AlB₃N₄ in P3m1, trigonal, biaxial ε∥ = -2%, (11-20) plane / DFT (PBE) / strain normal to the (11-20) plane 0.808 %